Simulation summary

cubic Mo$_3$Pb (Pm$\bar{3}$n) by HSE06 => min. optical phonon freq. at Γ (imag. as negative) 74.47 cm-1
tetragonal HgZnSn$_2$Sb$_4$ (I$\bar{4}$), under +4.5% shear between [110] and [001] by PET-OMat-S (machine-learned potential) => min. optical phonon freq. at Γ (imag. as negative) 29.55 cm-1
tetragonal TaMo$_4$ (I4/m) by EAM (force field) => min. optical phonon freq. at Γ (imag. as negative) 139.6 cm-1
MgO (R3m) by PBEsol => min. optical phonon freq. at Γ (imag. as negative) 115.8 cm-1
hexagonal ScTiN (P$\bar{6}$m2) by PBEsol => min. optical phonon freq. at Γ (imag. as negative) 88.11 cm-1
rhombohedral Pb$_3$SnS$_4$ (R$\bar{3}$m), biaxial ε$_∥$ = -1.2%, (0001) plane by SevenNet-0 (machine-learned potential) => min. optical phonon freq. at Γ (imag. as negative) -49.85 cm-1
cubic Ba$_2$ZnSn (Fm$\bar{3}$m) by PBEsol+SOC => min. optical phonon freq. at Γ (imag. as negative) 59.77 cm-1
η-Ti$_3$N$_2$ (R$\bar{3}$m) by r2SCAN => min. optical phonon freq. at Γ (imag. as negative) 154.5 cm-1